Calculated properties

YScIn2N4 [C2/m] by r2SCAN meta-GGA → length of lattice vector a 21.50 Å, lattice constant b 3.327 Å, lattice constant c 5.768 Å, β (conventional cell) 95.15 deg